{"formula": "Ag2InGaSeTe3", "sg": "P1", "case": "at 6 GPa", "xc": "HSE06", "atomic volume [Å3/atom]": 27.6}
{"formula": "PdPtGe2S4Se2", "sg": "Cm", "xc": "LDA", "remark": "doubtful: it includes the strain energy of another functional's geometry", "PtGeS2Se–PdGeS2Se mixing energy (C2/m endmembers as reference) [meV per atom]": -0.541}
{"formula": "Cu2IrGa", "sg": "P4/mmm", "xc": "PET-OMAD-S (machine-learned potential)", "lowest Γ-point phonon frequency excluding acoustic modes (imaginary reported as negative) [cm⁻¹]": 127.2}
{"formula": "Cu2Al2S3Te", "sg": "C2", "case": "+1.5% biaxial strain in the (100) plane", "xc": "PBEsol", "remark": "without LO-TO splitting", "highest Γ-point phonon frequency [cm⁻¹]": 414}
{"formula": "delta-Al3Ni2", "sg": "P-3m1", "case": "+1.5% shear strain between [0001] and [11-20]", "xc": "HSE06", "lowest Γ-point phonon frequency excluding acoustic modes (imaginary reported as negative) [cm⁻¹]": 204.8}
{"formula": "Li6Br2ICl3", "sg": "P1", "xc": "r²SCAN", "mass density [g/cc]": 2.526, "average nearest-neighbor distance [angstrom]": 2.428, "lattice parameter a [angstrom]": 7.027, "b [angstrom]": 7.043, "unit cell dimension c [angstrom]": 7.055, "mean I–neighbor distance (4 nearest neighbors) [angstrom]": 2.721}
{"formula": "silver iridium sulfide AgIrS2", "sg": "R-3m", "xc": "PBEsol", "remark": "without LO-TO splitting", "highest Γ-point phonon frequency [cm⁻¹]": 334}
{"formula": "ordered Ga0.8Al0.2Sb", "sg": "Imm2", "xc": "HSE06", "calculated electronic band gap [eV]": 0.99, "experimental value": "Ga0.8Al0.2Sb (alloy, F-43m): band gap 0.94 eV (300 K, cast ingot, p-type 8.6e17 to 2.8e18 cm-3, optical)"}
{"formula": "La2PTe", "sg": "R-3m", "xc": "r2SCAN+SOC", "atomic volume [Å3/atom]": 30.9}
{"formula": "Ti2MoPt", "sg": "Fm-3m", "xc": "r²SCAN", "mass density [g/cc]": 10.49, "average nearest-neighbor distance [angstrom]": 2.709, "lattice parameter a [angstrom]": 6.257, "average distance from the Ti site to its 8 nearest neighbors [angstrom]": 2.709}
{"formula": "Ga4Al2N4SbP", "sg": "Cm", "case": "+1.5% biaxial strain in the (100) plane", "xc": "PBEsol", "lowest Γ-point phonon frequency excluding acoustic modes (imaginary reported as negative) [cm⁻¹]": 88.12}
{"formula": "silver lanthanum telluride AgLaTe2", "sg": "R-3m", "xc": "HSE06", "calculated Eg^dir [eV]": 2.379, "hole eff. mass (directional harmonic avg.) [m_0]": 0.515}
{"formula": "AgAlSe2", "sg": "P-4m2", "xc": "LDA (VWN)", "remark": "doubtful: it includes the strain energy of another functional's geometry", "E − E(I-42d) [meV per atom]": 33.14}
{"formula": "lead hafnium titanium oxide Pb3HfTi2O9", "sg": "P4mm", "xc": "MACE-MPA-0 (machine-learned potential)", "elastic stiffness coefficient c44 [GPa]": 6.12, "VRH Poisson's ratio": 0.356, "longitudinal wave velocity of the polycrystalline aggregate [km s⁻¹]": 3.519, "transverse elastic wave velocity in the polycrystal [km s⁻¹]": 1.663, "Debye temperature ΘD from the average sound velocity [K]": 228.9}
{"formula": "Ag2SnSe3", "sg": "Imm2", "xc": "MACE-MPA-0 (machine-learned potential)", "K0 [GPa]": 40}
{"formula": "ordered ReS1.25Se0.75", "sg": "P3m1", "xc": "HSE06+D3(BJ)", "remark": "without LO-TO splitting", "highest Γ-point phonon frequency [cm⁻¹]": 389}